DFT results

With PBEsol, we obtain for tetragonal Au2GaBS4 (space group I-4) a lowest optical phonon at the zone centre (negative if imaginary) of -26.35 cm⁻¹.
Calculations on trigonal Cd5HgSe6 (space group P3m1) with r²SCAN yield a lowest optical phonon at the zone centre (negative if imaginary) of 18.30 cm⁻¹, a mean lattice thermal conductivity at 300 K of 2.079 W/(m K), a lattice thermal conductivity across the c axis at 300 K of 2.367 W/(m K) and a mean lattice thermal conductivity at 300 K with a single isotope of each element of 2.103 W/(m K).